[r2SCAN+rVV10] F-covered Ir(100) at a coverage of 20.4 F atoms/nm², starting from the clean surface, reaction HF(g) → F(surface) + 1/2 H2(g), simulation cell with a 1.18 nm² cross-section parallel to the surface (remark: this method missed its lab check; a rebuilt layer, which a real surface needn't reach): coverage-averaged reaction energy, 0 → this coverage = 0.38 eV
[HSE06] 4H-SiC, B substitutional on C adjacent to a Sc substitutional on Si, 4H polytype, charge -1, spin 1/2, on the hexagonal site of C and the quasi-cubic site of Si, about Cs symmetry, nucleus: Si with 3 C at 1.88 to 1.89 Å and 1 B at 1.91 Å, 1.91 Å from the atom with the most spin: ∫(ρ↑ − ρ↓) dV over the atom's Voronoi cell = 0.021 electrons, spin-up minus spin-down s occupation in the atom's PAW sphere = -0.003 electrons, N_p↑ − N_p↓ in the atom's PAW sphere = -0.004 electrons, d contribution to the site's PAW-sphere spin magnetisation = 0.013 electrons